First-principles data

Within PBE0-D3(BJ)//ωB97X-D3(BJ), gaseous Ti(NMe2)2(OH) (name: bis(dimethylamido)(hydroxo)titanium) (remark: not checked against measurements; a ground state's spin is unsure) is found to have an adiabatic electron affinity EA_ad of -0.09 eV and a vertical detachment energy of the anion of 0.18 eV.